Simulation summary

Formula	Case	Method	E_vac − EF [eV]
HfTi₃	(0001)-oriented slab, roughly 9 Å in thickness, outermost Hf sites occupied by Al	PBEsol	4.30